First-principles data

PtS2 (space group Pbca); r2SCAN+rVV10; V_zz at the S nucleus 17.9 ×10²¹ V/m²; asymmetry parameter of the electric field gradient at S 0.74; S quadrupolar coupling magnitude 30.0 MHz; highest pure quadrupole resonance frequency of sulfur 16.3 MHz